DFT results

rev-vdW-DF2//r2SCAN+rVV10 gives the removal of one surface atom as SiCl3(g) on Cl-adsorbed Si(111) (θ = 15.6 Cl/nm², clean starting surface: 2×2 with adatoms and rest atoms) (1.53 nm² cell) (remark: not checked against measurements; a rebuilt layer, which a real surface needn't reach; an upper bound) a lowest removal energy found among the sites, with any ligands supplied by the surface of 2.11 eV.